Calculated properties

1. LuSc3O6 (lutetium scandium oxide) [R-3, no. 148]: LDA formation enthalpy -3.81 eV per atom
2. Ca2FeH6 (calcium iron hydride) [Fm-3m, no. 225]: LDA formation enthalpy -0.75 eV per atom
3. Ru2Si (ruthenium silicide) [Fm-3m, no. 225]: HSE (remark: doubtful: it includes the strain energy of another functional's geometry) formation enthalpy -0.14 eV per atom
4. MgLaZnIn2 [I4mm]: WC formation enthalpy -0.34 eV per atom
5. Tl3Cd2Cl7 [I4/mmm]: vdW-DF2 formation enthalpy -1.29 eV per atom
6. Ru4PdSi5 [P4/mmm]: LDA (remark: doubtful: it includes the strain energy of another functional's geometry) formation enthalpy -0.59 eV per atom
7. Rb4AuHCl2 [P2/m, no. 10]: GGA-PBEsol formation enthalpy -1.03 eV per atom
8. Mn3FeNi2 [P4/mmm]: SevenNet-l3i5 (machine-learned potential) (remark: doubtful: it relaxed to a cell whose proportions differ from the given one's by over 8%) formation enthalpy -0.04 eV per atom
9. Cu2MgSiS3Te [Cm, no. 8]: LDA formation enthalpy -0.64 eV per atom
10. AgAlS2 (silver aluminum sulfide) [R-3m, no. 166]: HSE formation enthalpy -0.86 eV per atom
11. intermetallic In2AuSn2 [P3m1, no. 156]: PET-OMat-S (machine-learned potential) formation enthalpy -0.06 eV per atom
12. chalcopyrite CdSiAs2 [I-42d, no. 122]: GGA-PBEsol formation enthalpy -0.10 eV per atom; vs experimental value: formation enthalpy -74.5 kJ/mol, or -0.193 eV/atom
13. ZnCdAl2Ga2O8 [C2/m]: GGA-PBEsol formation enthalpy -2.04 eV per atom
14. ordered Cs1.5RbLi0.5Sb [R-3m, no. 166]: rev-vdW-DF2 formation enthalpy -0.49 eV per atom
15. Ta2Ti3C2N3 [P-6m2, no. 187]: HSE formation enthalpy -0.97 eV per atom
16. YScInN3 [Imm2]: GGA-PBEsol formation enthalpy -1.24 eV per atom
17. LaScO3 (lanthanum scandium oxide) [P-6m2, no. 187]: HSE formation enthalpy -3.38 eV per atom
18. intermetallic La2NiAg [R3m, no. 160]: PET-OMat-S (machine-learned potential) formation enthalpy -0.22 eV per atom
19. BaAu2P4 (barium gold phosphide) [Fddd, no. 70]: HSE formation enthalpy -0.54 eV per atom
20. NaLiCs2S2 [C2/m]: LDA formation enthalpy -1.18 eV per atom
21. In4As2NP [Cm, no. 8]: LDA formation enthalpy -0.07 eV per atom
22. intermetallic Ti2NbMoAl4 [Pmmm, no. 47]: r²SCAN formation enthalpy -0.38 eV per atom
23. In3Ga2AlSb6 (indium gallium aluminum antimonide) [P3m1, no. 156]: r²SCAN formation enthalpy -0.21 eV per atom
24. Ca4ClF3At4 [I-42m, no. 121]: rVV10 formation enthalpy -2.61 eV per atom